When the 24 In atoms in amorphous oxide with a metal composition of In:Ga:Zn = 2:1:3 (pristine, quenched model 7) is calculated with r²SCAN (remark: not checked against measurements; a learned potential made the glass), the average initial-state chemical shift in In 1s binding energy for the 13 sites that are 5-fold coordinated by oxygen, referenced to the mean over all indium sites is -0.01 eV and the average initial-state chemical shift in In 1s binding energy for the 11 sites that are 6-fold coordinated by oxygen, referenced to the mean over all indium sites is 0.01 eV.